Simulation summary

We ran PBEsol on Pb2TiSnO6 (space group P4mm) (+1.2% biaxial strain in the (110) plane) and found that its strain normal to the (110) plane is -0.857 %.
We ran PBEsol on TiSn2Ba3O9 (space group P4/mmm, no. 123) (under biaxial strain of +1.6% in the (100) plane) and found that its electron effective mass is 0.24 electron masses.
When ordered W0.25Mo0.75STe (space group Pm, no. 6) (under biaxial strain of -3% in the (001) plane) is calculated with rev-vdW-DF2, the hole mass (harmonic mean over directions) is 2.750 m_e, the energy relative to the unstrained cell is 26.48 meV/atom and the mean in-plane stress, positive in tension is -6.689 GPa.
We ran r²SCAN on CuAu-ordered In0.5Ga0.5Sb (remark: without LO-TO splitting) and found that its highest zone-center phonon is 197 cm⁻¹.
We ran PET-OMat-S (machine-learned potential) on ordered Sc0.75Al0.25N (space group P4/mmm, no. 123) and found that its formation energy is -1.7 eV per atom.
We ran PBE on NiCo2S4 (space group Fd-3m) (-1.5% uniaxial strain along [001]) and found that its density of states within about 0.4 eV of the Fermi level is 0.529 states/eV per atom.
When CuPt-ordered In2PAs (space group R3m) (+1% uniaxial strain along [0001]) is calculated with PET-OMAD-S (machine-learned potential) (remark: without LO-TO splitting), the highest zone-center phonon is 300 cm⁻¹.
When TlMg2Sr (space group P4/mmm, no. 123) is calculated with PET-MAD-S 1.6 (machine-learned potential) (remark: doubtful: it relaxed to a cell whose proportions differ from the given one's by over 8%), the shear modulus (Hill average) is 13.87 GPa, the Young's modulus (Hill average) is 35.89 GPa, the elastic constant C11 is 43.57 GPa, the elastic constant C12 is 15.10 GPa, the elastic constant C13 is 25.20 GPa and the elastic constant C33 is 46.50 GPa.
When AuIn2Sn2Sb (space group R3m) (+2.4% biaxial strain in the (0001) plane) is calculated with rev-vdW-DF2, the volume is 30 Å³ per atom.
When cubic double perovskite barium magnesium tungstate (ε_[001] = -3%, uniaxial) is calculated with PBEsol, the calculated smallest direct gap is 2.901 eV.
When Ti3SrBa2O9 (space group Cmmm, no. 65) is calculated with PBEsol, the longest distance from Ba to its first shell of neighbours is 2.837 Å.
When FeS (iron(II) sulfide) (space group Fm-3m, no. 225) is calculated with PBE+D2 (remark: not the ground state), the calculated band gap is 0.0 eV. In the lab, FeS (phase not stated) shows a band gap of 0.1 eV.
We ran vdW-DF-cx on HfZrSnS6 (space group P3m1) (+1.5% biaxial strain in the (0001) plane) and found that its calculated band gap is 0.7 eV.
When a sheet of MoTe2 is calculated with Stillinger-Weber (force field), the mean in-plane Young's modulus of the sheet is 80.43 N/m.
When ordered PbZr0.5Hf0.5O3 (space group Pmm2, no. 25) (ε_[001] = +0.8%, uniaxial) is calculated with CHGNet 0.3.0 (machine-learned potential), the energy relative to the unstrained cell is 0.214 meV/atom and the uniaxial stress, positive in tension is 0.571 GPa.
We ran PET-MAD-S 1.6+D3(BJ) (machine-learned potential) on ordered In0.5Ga0.5Se (space group R3m, no. 160) and found that its shear modulus (Hill average) is 17.76 GPa, its Young's modulus (Hill average) is 44.66 GPa, its elastic constant C11 is 81.26 GPa, its elastic constant C12 is 23.65 GPa, its elastic constant C13 is 12.46 GPa and its elastic constant C33 is 38.63 GPa.